| Formula | Space group | System | Theory | Remark | Result |
|---|---|---|---|---|---|
| Si(001)-(2×1):H surface, apart from the reacting sites | - | reaction SiHCl3(g) → SiHCl2* + Cl* (dissociative adsorption; SiHCl2 goes to the As atom and Cl to the Si atom) at the two atoms of one dimer (bare Si and bare As), 2.36 nm² cell | transition-state theory on rev-vdW-DF2//r²SCAN+rVV10 | r2SCAN+rVV10 missed its lab check on barriers | log10 of the rate in s⁻¹ per unoccupied site for gas-phase reactant at 1 Torr crossing the barrier at 400 °C -3.2; log10 of the rate in s⁻¹ per unoccupied site for gas-phase reactant at 1 Torr crossing the barrier at 600 °C -2.1; log10 of the rate in s⁻¹ per unoccupied site for gas-phase reactant at 1 Torr crossing the barrier at 800 °C -1.4; log10 of the rate in s⁻¹ per unoccupied site for gas-phase reactant at 1 Torr crossing the barrier at 1000 °C -0.8; log k (base 10, s⁻¹) referenced to the adsorbed state, T = 400 °C 5.7; log k (base 10, s⁻¹) referenced to the adsorbed state, T = 600 °C 7.1 |
| tetragonal (P42/nmc) ZrO2 with Nd on 6.25% of the cation sites and compensating vacancies on 1.56% of the O sites | - | clamped to the polar phase's (111) plane at 0% biaxial strain, in its own lowest orientation, one quasi-random Zr30Nd2O63 cell | r²SCAN+rVV10 | not checked against measurements; the tetragonal cell is distorted, and is tetragonal only on average | one third of the trace of the optical dielectric tensor 5.03 |
| CH2NC adsorbed on Cu(111) | - | - | rev-vdW-DF2 | - | shortest C-Cu distance (adsorbate C, surface Cu) 1.96 Å; maximum C-N bond length within the adsorbate 1.28 Å; C–H bond length in the adsorbate 1.09 Å |
| the gas-phase dissociative electron attachment e⁻ + Ni(CO)3(OH2) → Ni(CO)3⁻ + H2O | - | - | ωB97M-V//ωB97X-D3(BJ) | not checked against measurements | 0 K thermochemical limit for the reaction -0.71 eV |
| wurtzite Al0.75Sc0.25N with Y on 16.7% of the cation sites | - | (0001) film at +2% biaxial strain, one quasi-random Al28Sc12Y8N48 cell, uniform polarization reversal through the layered hexagonal structure | DFT-PBEsol | not checked against measurements | ferroelectric switching barrier 100.1 meV per formula unit; E_reversed − E_initial (dopants fixed in place) 1.3 meV per formula unit |
| gaseous WOCl4(NHMe2) | - | - | PBE0-D3(BJ) | - | d(W-O), centre to ligand 1.672 Å; shortest W-Cl bond in the coordination sphere of the central atom 2.296 Å; longest tungsten-chlorine distance from centre to ligand 2.315 Å; d(W-N), centre to ligand 2.492 Å; q(W) of the central atom, IAO 1.54 e; q(W) of the central atom from Bader analysis 2.72 e |
| Ca-doped wurtzite ZnO with Ca on 4.17% of cation sites | - | stress-free, one quasi-random Zn46Ca2O48 cell | r²SCAN+rVV10 | not checked against measurements | ε_11^S (static, ⊥ c) 8.62; static k value along c at fixed strain 9.52 |
| Al(N,N'-dimethylacetamidinate)Cl2 fragment on Al/Ni-terminated NiAl(110) | - | Me-amd: N,N'-dimethylacetamidinate | optB88-vdW//rev-vdW-DF2 | the same calculation in rev-vdW-DF2 missed its lab check on binding energies | harmonic Gibbs free energy of adsorption at 10 Pa and 200 °C -0.10 eV; harmonic Gibbs free energy of adsorption at 10 Pa and 300 °C 0.21 eV; harmonic Gibbs free energy of adsorption at 10 Pa and 400 °C 0.52 eV |
| amorphous indium gallium zinc oxide with an atomic ratio of In:Ga:Zn = 4:2:3 | - | metal with a share of the trapped electrons at an O vacancy holding one H (charge -1; with two electrons trapped on metals) | LAK ΔSCF on r²SCAN geometries | not checked against measurements; a learned potential made the glass; most sites may ionize in a larger cell; some sites include a lasting rearrangement of the glass; most sites are probably less stable than at charge +1 | intersite spread in the chemical shift of the In 3d photoelectron binding energy (1σ, restricted to the 18 sites where that atom is In) 0.30 eV |
| hydroxylated monoclinic ZrO2(-111), with 4.5 bridging OH per nm² | - | reaction C6H11O* + H* → C6H12O at a full inhibitor layer of 3-hexyne (bound by hexyne + H* → C6H11*; 3.0 per nm²), 1.33 nm² cell | transition-state theory on optB88-vdW//r²SCAN+rVV10 | r2SCAN+rVV10 missed its lab check on layers' densities and losses; the loss may only thin the layer | base-10 logarithm of the per-site net rate in s⁻¹ at 150 °C, assuming no competing reactions -7.5; base-10 logarithm of the per-site net rate in s⁻¹ at 250 °C, assuming no competing reactions -2.4; base-10 logarithm of the per-site net rate in s⁻¹ at 350 °C, assuming no competing reactions 1.0; base-10 logarithm of the per-site net rate in s⁻¹ at 450 °C, assuming no competing reactions 3.5 |
| amorphous indium gallium zinc oxide with an atomic ratio of In:Ga:Zn = 2:1:1 | - | Ga atom (neighbours O at 1.79, 1.83, 1.85 and 1.89 Å; nearest metal Zn at 3.06 Å), defect-free, quenched sample 5 | r²SCAN ΔSCF | not checked against measurements; a learned potential made the glass | Ga 2p core-level shift (CLS) from the mean Ga binding energy in the pristine film -0.25 eV |
| In2O3 in the amorphous state | - | O atom (bonded to 3 In at 2.09 to 2.15 Å) (the higher in coupling of 2 such), defect-free, quenched sample 2 | LAK on r²SCAN geometries | such values missed their lab check; a learned potential made the glass | oxygen-17 quadrupolar coupling C_Q 4.24 MHz |
| β-Ga2O3 | C2/m | C on O's site next to Mg on Ga's site, charge +2, at a 6-fold site of Ga and a 3-fold site of O, C1 symmetry | HSE06 at r²SCAN's lattice | - | average distance between the defect C atom and 2 neighboring O atoms 1.385 Å |
| bare (101) surface of anatase TiO2 | - | ordered monolayer of the phosphonic acid C10H6F17O3P (R-PO(OH)2 → RPO3H* + H*, R = 1H,1H,2H,2H-perfluorodecyl, H* on a surface anion), 3.45 molecules per nm², 2 per cell | BEEF-vdW on rev-vdW-DF2 geometries | not checked against measurements | energy change per molecule on reaction of the gas with the uncoated surface (negative if energy is released) -2.55 eV |
| bare Mo(110) surface | - | surface Mo atom (bonded to 10 Mo, and to Cl of the adsorbate; 0.1 Å above the adsorbate-free surface's top heavy atom; one of 3 alike) beside intact adsorbed SiCl4, coverage 0.89 per nm² | r²SCAN on r²SCAN+rVV10 geometries | at best metastable, as a reacted form is lower | net Bader charge of the molybdenum atom in the ground state 0.04 e; net Bader charge of the core-ionized molybdenum atom, core-hole charge included -0.39 e |
| the reaction Ru(CH2CHCHCH2)(PhEt)* → Ru(CH2CHCHCH)(PhEt)* + H* on Ru(0001) precovered with 0.6 PhEt per nm² | - | 1.59 nm² cell, PhEt: ethylbenzene | optB88-vdW//rev-vdW-DF2 | the same calculation in rev-vdW-DF2 missed its lab check on clean surfaces' barriers | activation energy from the adsorbed reactant 0.43 eV; transition-state energy referenced to the vapour-phase reactant -2.32 eV |
| aqueous cleavage of the Zn-O bond of Zn(OH)(H2O)2-OIn(OH)2(H2O) (a cluster model of an oxide of In, Ga, Zn or Sn, such as IGZO or ITO) by oxalic acid | - | 3 further explicit waters, etchant at 1 mol/L, a path on which the metal first binds the new group | ωB97M-V/SMD//B3LYP-D4 | this method missed its lab check; the change with temperature is unreliable; rough, as its top isn't a saddle; the metal has fewer neighbors than in many solids, so may react far more easily than its film; the metal may hold too few waters; ωB97M-V's barriers on metals are below measured ones; forms with a further bridge, which can be much lower, were left out | ΔG‡ at 80 °C (maximum rise in G from the reactants or any prior minimum) 43.6 kJ mol⁻¹; log10 of the reaction rate per bond in 1/s from the Eyring equation at 80 °C with 1 M etchant 6.4 |
| oxidation of the Ga–As bond in the GaAs cluster model GaCl2(H2O)-AsH2 by Br2 in aqueous solution | - | 3 further explicit waters, etchant at 1 mol/L, multistep oxidation | ωB97M-V/SMD//B3LYP-D4 | this method missed its lab check; the metal has fewer neighbors than in many solids, so may react far more easily than its film; the metal may hold too few waters; ωB97M-V's barriers on metals are below measured ones | gas-phase electronic contribution to ΔG‡ at 25 °C 86.8 kJ mol⁻¹; continuum solvation component of the Gibbs free energy barrier at 25 °C 16.8 kJ mol⁻¹; zero-point vibrational energy (ZPVE) contribution to the Gibbs energy of activation at 25 °C 1.2 kJ mol⁻¹; thermal enthalpy correction to ΔG‡ (excluding ZPE) at 25 °C -2.4 kJ mol⁻¹; entropic component of the activation free energy (−TΔS, 25 °C) 5.3 kJ mol⁻¹ |
| Cs3Cu8Se6 | C2/m | r2SCAN structure, axes b < c < a | r²SCAN + Boltzmann transport with a constant mean free path | this method missed its lab check; the mean Hall coefficient's sign depends on the scattering that is assumed; the bands' parts of the mean Hall coefficient nearly cancel, so unequal scattering could change even its sign; so anisotropic that a polycrystal's value can lie far from the mean | ordinary R_H at 295 K (low-field limit, directional average, negative if electron-like) 1.78 ×10⁻¹⁰ m³/C |
| SiO2 (amorphous, 4.1 surface OH per nm²) | - | C atom (in CO2; bonded to 2 O, and to O of the surface) of reacted CO2 (inserted into a surface Si-O bond), coverage 0.69 per nm² | r²SCAN ΔSCF on r²SCAN+rVV10 geometries | not checked against measurements; one small patch, and a learned potential made the glass; the surface is metastable, as it has a lower form; other products may be lower | C 1s BE shift, initial-state part (reference: C bonded to 2 O in gas-phase CO2) 1.25 eV |
| P21/c monoclinic phase of ZrO2 with Gd dopants at 6.25% of cation sites and charge-neutralizing O vacancies at 1.56% of sites | - | clamped to the polar phase's (111) plane at +2% biaxial strain, in its own lowest orientation, one quasi-random Zr30Gd2O63 cell | DFT (r2SCAN) | not checked against measurements | shortest edge length of the pseudo-cubic unit cell 5.028 Å; intermediate pseudo-cubic cell parameter 5.176 Å; pseudocubic long-axis length 5.361 Å |
| layered hexagonal GaN doped with 8.33 cat% La, held flat | - | clamped to the wurtzite phase's (0001) plane at +1% biaxial strain, one quasi-random Ga44La4N48 cell | r²SCAN+rVV10 | - | V per cation 24.04 Å3; c/a lattice parameter ratio 1.572; average in-plane normal stress, (σ_1 + σ_2)/2, tension positive -9.4 GPa |
| N_O in amorphous In-Ga oxide (In:Ga = 1:2) | - | charge 0, with N bonded to Ga at 1.92 Å, Ga at 1.95 Å, Ga at 1.98 Å | DFT (r2SCAN) | a learned potential made the glass | net atomic charge of that N from Bader analysis -1.17 e |
| Hf0.5Zr0.5O2 in the polar orthorhombic Pca2_1 structure doped with Si at 3.12% of cation sites and containing uncompensated O vacancies at 1.56% of O sites | - | stress-free, one quasi-random Zr16Hf15SiO63 cell, uniform polarization reversal with oxygen crossing the cation planes, through Pbcm | r²SCAN+rVV10 | not checked against measurements | ferroelectric switching barrier 154.2 meV per formula unit; E_reversed − E_initial (dopants fixed in place) 9.6 meV per formula unit; P_s = ΔP/2 along the c axis 69.9 μC/cm2 |